{"formula": "LN-type zinc tin trioxide", "case": "substitutional Zr impurity at the Sn site (Zr(Sn)), on 1 of 8 sublattice sites", "xc": "HSE", "remark": "doubtful: it includes the strain energy of another functional's geometry", "substitution energy E_sub [eV]": -5.5}
{"formula": "ordered PuAs0.25P0.75", "sg": "Pm-3m", "xc": "GGA-PBEsol", "near-Fermi-level density of states (DOS, window half-width ≈ 0.4 eV) [states/eV per atom]": 2.914, "spin polarisation in the vicinity of the Fermi level [%]": 95.06, "G_VRH [GPa]": 55.16, "Young's modulus (Voigt–Reuss–Hill average) [GPa]": 136.9, "maximum zone-centre vibrational frequency of the computational cell [cm-1]": 237.7, "largest atomic spin magnetic moment [μ_B]": 4.558}
{"formula": "CrS2 (chromium disulfide)", "sg": "R3m", "case": "two-dimensional (2D) nanosheet, 1-layer", "xc": "r2SCAN+D3(BJ)", "average nearest-neighbor distance [Å]": 2.276, "separation of the outermost nuclei along the surface normal [Å]": 2.913, "a [Å]": 3.030}
{"formula": "Pb6SnSe2Te5", "sg": "I4mm", "case": "substitutional As impurity at the Te site (As(Te)) (site 1 of 5), 20% As doping", "xc": "BEEF-vdW", "remark": "doubtful", "net magnetic moment of the simulation cell (spin only) [μ_B]": 0.219, "largest atomic spin magnetic moment [μ_B]": 0.074}
{"formula": "A15 V3Sn", "sg": "Pm-3n", "case": "substitutional Ge impurity at the Sn site (Ge(Sn)), on 1 of 8 sublattice sites", "xc": "LDA", "near-Fermi-level density of states (DOS, window half-width ≈ 0.4 eV) [states/eV per atom]": 1.362}
{"formula": "L12 CoPt3", "case": "substitutional Ta impurity at the Pt site (Ta(Pt)), on 1 of 24 sublattice sites", "xc": "r2SCAN+rVV10", "near-Fermi-level density of states (DOS, window half-width ≈ 0.4 eV) [states/eV per atom]": 0.740, "spin polarisation in the vicinity of the Fermi level [%]": -26.06, "largest atomic spin magnetic moment [μ_B]": 2.271}
{"formula": "Zr3Ta3Al2C4", "sg": "P3m1", "case": "neutral Al on the Ta site (Al(Ta)) (site 2 of 3), cell size N_atoms = 36", "xc": "r²SCAN", "mean outward displacement of first-shell atoms from the defect site [Å]": 0.014, "largest displacement of a host atom [Å]": 0.055}
{"formula": "TlLaIn2Cl6", "sg": "R3", "xc": "HSE", "median energy of optical transitions [eV]": 7.485}
{"formula": "Pd2NiAg3Sn2", "sg": "Pm", "case": "Au substituting for Pd (site 2 of 2), 1 in 8", "xc": "r²SCAN", "a [Å]": 4.995, "b [Å]": 4.616, "cell length c [Å]": 5.829, "average distance from the dopant site to its 12 nearest neighbors [Å]": 2.917, "relative change in volume per atom [%]": 0.839}
{"formula": "Pb3Zn2S2Te3", "sg": "Cm", "case": "neutral Pb on the Te site (Pb(Te)) (site 3 of 3), 30-atom supercell, referenced to the pure elements", "xc": "r2SCAN+SOC", "remark": "doubtful: it includes the strain energy of another functional's geometry", "formation energy E_f [eV]": 1.8}
{"formula": "Zr2VN3", "sg": "Immm", "xc": "LDA", "remark": "doubtful: it includes the strain energy of another functional's geometry", "formation enthalpy [eV atom⁻¹]": -2.1}
{"formula": "ZrCr5MoP4", "sg": "Amm2", "xc": "GGA-PBEsol", "formation enthalpy [eV atom⁻¹]": -0.7}